DFT results

[TASK] V_O with 2 N substituted for 2 adjacent O near the amorphous SiO2/amorphous InGaZnO4 interface (model 2), distance from interface 1 into the amorphous InGaZnO4: 2.3 Å (remark: one site in one model; the glass itself may hold the carrier; involves a charge at which two N have bonded as N2 or its anion; the defect moves or rebonds away from this site; an unsure charge correction; its depth differs with its charge; the same calculation in HSE06 missed its lab check): transition level above valence band of amorphous InGaZnO4 (+6/+5) = 1.48 eV